{"compound": "wurtzite Ga0.67Sc0.33N(0001) thin-film capacitor with its top and bottom Pd(111) electrodes shorted together", "system": "8 cation planes thick, ordered alloy with zigzag chains of the rarer cation, fcc Pd strained to fit the film, abrupt single-domain model", "method": "r²SCAN+rVV10", "remark": "not checked against measurements", "out-of-plane polarization in the film's middle as a share of the bulk's [%]": 99}
{"compound": "polar Pca2_1 ZrO2(001) slab between the (110) faces of two tungsten electrodes shorted together", "system": "8 cation planes thick, bcc W strained to fit the film, abrupt single-domain model, polarization counted from cubic fluorite, with 1/2 O added and 1/2 H added for each outermost cation at its top interface, polarized away from the top interface", "method": "r²SCAN+rVV10", "remark": "not checked against measurements", "out-of-plane polarization in the film's middle as a share of the bulk's [%]": 109}
{"compound": "ferroelectric Pca2_1 Hf0.5Zr0.5O2(001) film sandwiched between Ti-terminated TiN(111) electrodes under short-circuit conditions", "system": "8 cation planes thick, ordered alloy, rock-salt TiN strained to fit the film, abrupt single-domain model, polarization counted from cubic fluorite, with Ru in place of the metal of the electrode's first plane at its top interface, polarized toward the top interface", "method": "r²SCAN+rVV10", "remark": "not checked against measurements", "out-of-plane polarization in the film's middle as a share of the bulk's [%]": 125}
{"compound": "short-circuited Re(0001)/wurtzite Ga0.67Sc0.33N(0001)/Re(0001) capacitor", "system": "8 cation planes thick, ordered alloy with zigzag chains of the rarer cation, hcp Re strained to fit the film, single domain", "method": "r²SCAN+rVV10", "remark": "not checked against measurements; an interface reacted", "out-of-plane polarization in the film's middle as a share of the bulk's [%]": 101}
{"compound": "PbTiO3(001) thin-film capacitor (polar tetragonal P4mm phase) with Co-terminated CoAl(001) electrodes at zero bias (short circuit)", "system": "16 cation planes thick, ending in TiO2 below and PbO above, CsCl-type CoAl strained to fit the film, abrupt single-domain model, polarized away from the top interface", "method": "r²SCAN+rVV10", "remark": "not checked against measurements; carriers spilled into the film in r2SCAN+rVV10, so barriers and fields reflect a pinned band edge, not the interface", "out-of-plane polarization in the film's middle as a share of the bulk's [%]": 85}
{"compound": "shorted capacitor of polar (Pca21) Hf0.5Zr0.5O2 (001) on Ti-ended TiN(111) and under Al(111)", "system": "8 cation planes thick, ordered alloy, rock-salt TiN and fcc Al strained to fit the film, abrupt single-domain model, polarization counted from cubic fluorite, polarized toward the top interface", "method": "r²SCAN+rVV10", "remark": "not checked against measurements; the top electrode is strained by up to 6.9%; an electrode reconstructed", "out-of-plane polarization in the film's middle as a share of the bulk's [%]": 112}
{"compound": "polar orthorhombic Hf0.5Zr0.5O2(111) thin film (space group Pca2_1) with platinum (111) top and bottom electrodes shorted together", "system": "6 cation planes thick, ordered alloy, fcc Pt strained to fit the film, abrupt single-domain model, polarization counted from cubic fluorite, with 1/2 O removed for each outermost cation at its top interface, polarized toward the top interface", "method": "r²SCAN+rVV10", "remark": "not checked against measurements; an electrode reconstructed", "out-of-plane polarization in the film's middle as a share of the bulk's [%]": 93}
{"compound": "polar tetragonal (P4mm) PbZr0.5Ti0.5O3(001) slab between the (001) faces of two short-circuited palladium electrodes", "system": "16 cation planes thick, ending in (Zr,Ti)O2 below and PbO above, ordered alloy, fcc Pd strained to fit the film, single domain, polarized away from the top interface", "method": "r²SCAN+rVV10", "remark": "not checked against measurements; an interface reacted", "out-of-plane polarization in the film's middle as a share of the bulk's [%]": 89}
{"compound": "polar orthorhombic Hf0.5Zr0.5O2(111) thin film (space group Pca2_1) with iridium (111) top and bottom electrodes shorted together", "system": "6 cation planes thick, ordered alloy, fcc Ir strained to fit the film, abrupt single-domain model, polarization counted from cubic fluorite, with 1/2 O removed and 1/2 F added for each outermost cation at its top interface, polarized toward the top interface", "method": "r²SCAN+rVV10", "remark": "not checked against measurements", "out-of-plane polarization in the film's middle as a share of the bulk's [%]": 100}
{"compound": "polar tetragonal (P4mm) PbTiO3(001) slab between the (001) faces of two short-circuited rhodium electrodes", "system": "16 cation planes thick, ending in TiO2 below and PbO above, fcc Rh strained to fit the film, abrupt single-domain model, polarized toward the top interface", "method": "r²SCAN+rVV10", "remark": "not checked against measurements", "out-of-plane polarization in the film's middle as a share of the bulk's [%]": 100}